Calculated properties

| formula | space group | case | theory | calculated band gap [eV] |
|---|---|---|---|---|
| Sr2CuGe2 | - | (010) film, about 9 Å thick (on the ordered crystal's own axes) | DFT-HSE06 | 0.00 |
| Ti3Ge | Cmcm | (110) surface, 10.0 Å film | DFT (LDA) | 0.00 |
| ScWO4 | Cmmm | (010)-oriented surface, d_slab = 10.4 Å | DFT-r2SCAN | 0.00 |
| KGdPdO3 | C2/m | - | HSEsol | 2.42 |